Simulation summary

HSE06 gives trigonal MgZn₅Te₆ in P3m1 (biaxially strained by +1.6% in the (10-10) plane) a calculated Eg^dir of 2.074 eV. MGGAC gives rhombohedral CaMgTe₂ in R-3m a calculated Eg^dir of 3.581 eV. HSE06 predicts that cubic Cs₂NaInF₆ in Fm-3m has a calculated Eg^dir of 7.784 eV. M05-2X gives monoclinic Cd₂Be₄SOTe₄ in C2 a calculated Eg^dir of 3.802 eV. r2SCAN gives LaMoN3 in Pmc21 (+0.8% uniaxial strain along [010]) a calculated Eg^dir of 1.754 eV. DD-r2SCANH gives AgInGeSe4 in I-4 (+1.5% uniaxial strain along [001]) a calculated Eg^dir of 2.116 eV. SCAN gives GaAlB2Sb4 in Pmm2 (+1% biaxial strain in the (001) plane) (remark: doubtful: the gap is so narrow that the bands may be crossed or inverted) a calculated Eg^dir of 0.037 eV. PBEsol predicts that KAs4O6Cl in P6/mmm has a calculated Eg^dir of 3.333 eV. MS-B86bl gives trigonal Ag₂BiGaO₄ in P-3m1 a calculated Eg^dir of 1.777 eV. LDA predicts that trigonal CaMg₂Sb₂ in P-3m1 ((0001) in-plane biaxial strain of +3%, no out-of-plane cell relaxation) has a calculated Eg^dir of 0.904 eV. DD-r2SCANH gives rhombohedral BaTiO₃ in R-3 (keeping the BaZrO₃ lattice) a calculated Eg^dir of 6.015 eV. In the lab, unstrained BaTiO3 (P4mm) shows a smallest direct gap of 3.05 eV (298 K, optical absorption). vdW-DF-cx predicts that ScSb3Se2Te4 in R3m has a calculated Eg^dir of 0.310 eV. evGW0@r2SCAN predicts that CsCa4As3 in P4/mmm has a calculated Eg^dir of 1.804 eV. HISS+SOC predicts that trigonal ordered GaTe₀.₇₅Se₀.₂₅ in P3m1 (+2.25% shear, axes [0001] and [11-20]) has a calculated Eg^dir of 1.240 eV. SOGGA11-X gives rhombohedral TeO₃ in R-3c (biaxially strained by -2% in the (0001) plane) a calculated Eg^dir of 5.289 eV, a strain energy of 5.589 meV per atom and a mean in-plane stress σ∥ (positive = tensile) of -3.554 GPa. HSE06 predicts that FeSeS in Pmn21 (+1.5% shear strain between [010] and [001]) has a calculated Eg^dir of 2.502 eV. M08-HX gives orthorhombic InGa₂AlAs₄ in Pmm2 ((100) in-plane biaxial strain of +2.4%, no out-of-plane cell relaxation) a calculated Eg^dir of 3.287 eV. HSE06+D3 gives trigonal InGa₃Te₃S in P3m1 (biaxially strained by +2% in the (0001) plane) a calculated Eg^dir of 0.966 eV, a strain energy of 6.311 meV per atom and a mean in-plane stress σ∥ (positive = tensile) of 1.585 GPa. HLE17 gives orthorhombic BaPb₃Te₄ in Cmmm a calculated Eg^dir of 1.655 eV. HSE06 gives orthorhombic SrPbTi₂O₆ in Pmm2 a calculated Eg^dir of 3.527 eV. DD-r2SCANH predicts that cubic Li₃PTe₄ in P-43m has a calculated Eg^dir of 2.799 eV. HSE12 predicts that antiperovskite Sr3SnO in Pm-3m has a calculated Eg^dir of 0.385 eV. HSE06 predicts that rhombohedral Sc₃GaAlN₅ in R3m (+3% [0001] uniaxial strain, lateral dimensions fixed) has a calculated Eg^dir of 3.461 eV. PBEsol gives monoclinic MgBe₂SeS₂ in Cc (+2.4% [001] uniaxial strain, lateral dimensions fixed) a calculated Eg^dir of 2.921 eV.